When ilmenite-type KSbO3 is calculated with PBE (remark: doubtful), the hole eff. mass (directional harmonic avg.) is 4.131 m_0.
When AlBP2 (#164) is calculated with TPSS, the electronic density of states near the Fermi level (within about 0.2 eV) is 0.281 states/eV per atom.